DFT results

crystal & space group & system & functional & remark & result \\
\hline
(111)-oriented pyrochlore cadmium pyrotantalate surface & - & - & r²SCAN & may be polar & surface energy 2.01 J/m² \\
SeIBr & Pna2$_1$, orthorhombic & - & r²SCAN+D4 & - & bulk modulus 11 GPa \\
(331)-oriented Co$_7$Pt surface & Fm-3m, cubic & - & r²SCAN & - & surface energy 2.40 J/m² \\
MoMnCo2 & P42/mmc & - & r²SCAN & - & calculated band gap 0.00 eV \\
Rh$_2$Al$_2$Bi & I4/mmm, tetragonal & - & r²SCAN+rVV10 & - & volume 16.9 Å³ per atom \\
Ag$_3$CuTeS & I4$_1$md, tetragonal & - & HSE06+D3 & - & formation energy -0.08 eV per atom \\
(10-11)-oriented V$_9$InSn$_2$ surface & P-3c1, trigonal & - & GGA-PBEsol & - & surface energy 2.03 J/m² \\
Rh(NO$_2$)$_3$ & R-3, rhombohedral & - & r²SCAN & - & volume 13.9 Å³ per atom \\
Sn2OS3 & P-3 & - & r²SCAN+rVV10 & - & calculated least direct gap 1.84 eV \\
(11-20)-oriented Co$_3$Ni$_4$Pd surface & R-3m, rhombohedral & - & r²SCAN & - & surface energy 2.30 J/m² \\
Mg$_5$Cu$_2$As$_4$ & P-4m2, tetragonal & - & r²SCAN & - & shear modulus 37 GPa; Young's modulus 94 GPa \\
ScMoN$_2$ & R-3m, rhombohedral & NM calculation & r²SCAN & - & volume 10.4 Å³ per atom \\